DFT results

bare Ru(0001), bis(cyclopentadienyl)ruthenium adsorbed on a full inhibitor layer of 3-hexyne (bound by hexyne → C6H9* + ½ H2; 3.2 per nm²), less one molecule per cell,, 1.57 nm² cell by r2SCAN+rVV10 (remark: not checked against measurements) => E_ads of the molecule (negative = bound) -0.59 eV
single Ag atom on freestanding h-BN monolayer with a 21.8° tilt grain boundary of pentagon-heptagon (5-7) pairs containing N-N bonds by HSE06+rVV10 on r2SCAN+rVV10 geometries (remark: the same calculation in r2SCAN+rVV10 missed its lab check) => E_ads at the most favorable site, referenced to the isolated atom, positive for binding 0.21 eV, ΔE_TS for atom permeation, referenced to the gas-phase atom 5.25 eV, energy at the most stable site relative to an adatom on the pristine sheet -0.03 eV, transition-state energy for passing through the sheet, relative to an adatom on the pristine sheet 5.42 eV
α-Al2O3 (R-3c), Ru on Al's site, net spin 2 μB at charge +1 and 1 μB at charge 0 by HISS => generalised configuration coordinate offset ΔQ between the +1 and 0 charge states 0.95 amu^½ Å, maximum displacement of any atom between the q = +1 and q = 0 geometries 0.10 angstrom
tetragonal P42/nmc HfO2 with La substituting 12.5% of the cation sites and charge-compensating vacancies on 3.12% of the O sites, stress-free, Hf28La4O62 SQS supercell, one configuration by LDA (remark: the same calculation in r2SCAN+rVV10 missed its lab check; the tetragonal cell is distorted, and is tetragonal only on average; linear only in small fields; nearer to cubic than to tetragonal) => direction-averaged clamped-strain static permittivity 35.3, smallest eigenvalue of the static ε_r tensor at zero strain change 25.6, intermediate principal static κ at fixed strain 29.1, highest principal static k value at fixed strain 51.1
amorphous SiCN:H dielectric whose H atomic fraction is 39% (represented by Si36N22C28H54), reaction Si-C + NH3 → Si-NH2 + H-C of one molecule with one Si-C bond, at one 1.92 Å bond picked for a low transition state, with the attacked Si bonded to 2 N and 2 C, and the leaving C to 1 H and 3 Si at angles of 93°, 102° and 146° to the bond, before the molecule comes by r2SCAN+rVV10 (remark: the glass is a bond-switching model) => Bader charge on the attacked Si atom 2.87 e, net Bader charge on the departing C -2.11 e
transition state (TS) of H2O(g) + cyclo[OSiH2OSiH2OSiH2](g) → HOSiH2OSiH2OSiH2OH(g), singlet path; second reactant: a molecular model of a siloxane ring of three Si; surface modeled: silica by ωB97X-D3(BJ) => breaking H–O bond length 1.38 angstrom, Mayer bond order of the breaking H–O bond 0.33, breaking Si–O bond length 1.87 angstrom, Mayer bond order of the breaking Si–O bond 0.66, r(H–O) for the bond being formed 1.08 angstrom, Mayer bond index for the forming H-O bond 0.61
hydrogenated a-Si containing 10 atomic percent hydrogen (represented by H12Si108), one CO molecule by rev-vdW-DF2 on r2SCAN+rVV10 geometries (remark: not checked against measurements; a learned potential made the glass; for the intact gas, which may also react with the glass) => E_sol (most stable site, vs. free gas, < 0 if bound, median of 5 cells) 0.00 eV
tetragonal (P42/nmc) ZrO2 with Si on 6.25% of the cation sites, stress-free, one quasi-random Zr30Si2O64 cell by r2SCAN+rVV10 => effective coordination number of Si 4.0, mean interatomic distance from Si to its bonded neighbors 1.676 angstrom, effective coordination number of Zr 6.5, mean interatomic distance from Zr to its bonded neighbors 2.140 angstrom, effective coordination number of O 3.0, mean interatomic distance from O to its bonded neighbors 2.079 angstrom